| Formula | Symmetry | Theory | Remark | Result |
|---|---|---|---|---|
| La$_2$Mn$_2$I | No. 127 | DFT-PBE | - | largest site-resolved magnetic moment 3.00 μ_B; magnetization 0.49 T; absolute DOS spin polarization at E$_F$ 49 %; energy of the lowest non-ferromagnetic order relative to the ferromagnetic state 33 meV per magnetic atom |
| Tl$_4$TeO$_5$ | No. 2 | r2SCAN+rVV10 | - | magnetic moment per atom 0.00 μ_B/atom |
| HfTa$_4$VO$_3$ | No. 31 | DFT-PBE | - | magnetic moment per atom 0.00 μ_B/atom |
| SrCeN2 | P4/mmm | DFT-HSE06 | - | calculated E$_g$ 0.72 eV |
| TmAgF$_4$ | No. 63 | DFT-r2SCAN | 4f moments left out | magnetic moment per atom 0.00 μ_B/atom |
| Be2BP2 | P2/m | DFT-r2SCAN | - | mean atomic volume 13.3 Å3/atom |
| Gd$_2$Pd$_2$Sn | No. 127 | DFT-r2SCAN | - | largest site-resolved magnetic moment 7.06 μ_B; magnetization 0.00 T; absolute DOS spin polarization at E$_F$ 0.0 %; energy of the lowest non-ferromagnetic order relative to the ferromagnetic state -5 meV per magnetic atom |
| KB$_2$PO$_6$ | No. 43 | DFT-r2SCAN | - | heat of formation -2.47 eV/atom |